{"compound": "CdIn2GeO6", "space_group": "R-3", "method": "M06", "calculated minimum direct band gap [eV]": 3.177}
{"compound": "Cu₂S₂Se₂SiZn", "space_group": "C2", "method": "HSE06", "calculated minimum direct band gap [eV]": 2.048}